Crystal; Space group; System; Functional; Remark; Result; lab value
Ta3NbW2Co2; Pmm2; -; MACE-MPA-0 (machine-learned potential); without LO-TO splitting; highest phonon wavenumber at q = 0 (without LO–TO splitting) 177 cm⁻¹; -
Y3Pt4As4; Immm; -; optB88-vdW; -; near-Fermi-level density of states (DOS, window half-width ≈ 0.4 eV) 0.376 states/eV per atom; -
Ga2O3; Pnma; -; rev-vdW-DF2; -; calculated band gap 1.34 eV; Ga2O3 (monoclinic, C2/m): band gap = 4.9 eV
C16H10ZnN4O2; P-1; pressurized to 2 GPa; PET-OMAD-S+D3(BJ) (machine-learned potential); without LO-TO splitting; highest phonon wavenumber at q = 0 (without LO–TO splitting) 3125 cm⁻¹; -
Co3Pt3NiSn; Amm2; -; GGA-PBEsol; -; "near-Fermi-level density of states (DOS, window half-width ≈ 0.2 eV) 1.032 states/eV per atom; spin polarisation in the vicinity of the Fermi level -67.31 %; maximum site-projected spin moment 1.681 μB"; -
hexagonal C40 TiSi2; -; uniaxial [1-100] strain of +1.5%, laterally clamped; GGA-PBEsol; -; "near-Fermi-level density of states (DOS, window half-width ≈ 0.2 eV) 0.405 states/eV per atom; elastic strain energy 3.213 meV atom⁻¹; σ (uniaxial, tension positive) 4.794 GPa"; -
CeIrGa3; I4mm; -; LDA; doubtful: it includes the strain energy of another functional's geometry; E_f -0.60 eV per atom; -
LaMn2SiN; Cmcm; -1.5% uniaxial strain along [100]; GGA-PBEsol; -; net spin moment 0.00 μ_B/atom; -